Calculations on a Li substitutional on Mn in MnFeCo$_{3}$Ni$_{3}$ (Pmmm) (1 out of 4) with DFT (PBEsol) yield an energy of substitution of 0.7 eV.

Calculations on the (110) face of Rh$_{3}$NiGa$_{2}$ (P4/mmm) (8.4 Å slab) with r2SCAN meta-GGA yield a near-Fermi-level density of states (DOS, window half-width ≈ 0.2 eV) of 0.539 states/eV per atom and a max. atomic spin moment m$_{s}$ of 1.121 Bohr magnetons.

Calculations on a neutral Au-on-Zn antisite in Pd2AuZn (P4/mmm) (32-atom cell, from the pure elements) with DFT (PBEsol) yield a formation energy of 1.3 eV.

Calculations on the (101) face of AgCu$_{4}$ (P4/nmm) (10.7 Å slab) with HSE12s (remark: doubtful: it includes the strain energy of another functional's geometry) yield a surface energy per unit area of 1.2 J m-2.

Calculations on a sheet of ordered Hf$_{0.5}$Ti$_{0.5}$S$_{2}$ (C2/m) (1-layer slab) with rVV10 yield an ionization potential (IP) of 6.3 eV.

Calculations on CdZn$_{5}$S$_{3}$Se$_{3}$ (R3) with HSE06 hybrid DFT yield a cell parameter a of 6.894 angstrom and a unit-cell parameter c of 19.60 angstrom.

Calculations on a neutral Sn-on-Mg antisite in MgSn$_{5}$ (P-62m) (36-atom simulation cell, Mg-rich chemical potentials) with HSE06 hybrid DFT (remark: doubtful: it includes the strain energy of another functional's geometry) yield a formation energy of 0.3 eV.

With r²SCAN+rVV10, we obtain for the (11-20) face of KGeO$_{6}$I (P312) (7.6 Å slab) an EA of 5.6 eV.